Calculated properties

1. purple plague (AuAl2), at 7.5 GPa: DFT-r2SCAN dimensionless electron–phonon coupling λel-ph 0.325, electron MFP at 300 K 19.99 nm
2. Ba4Se3S (space group Pm-3m, cubic): PET-OMAD-S (machine-learned potential) compression modulus 40 GPa